Task: estimate the r2SCAN+rVV10 result for the reaction H2(g) + Cl* → H* + HCl(g) (exchange with a surface group; the two bonds swap partners) at a surface Si atom on Cl-terminated Si(001)-(2×1) under +3.0% in-plane strain (periodic surface cell, 2.51 nm²).
Answer: length of the new H-Si bond in the product 1.49 Å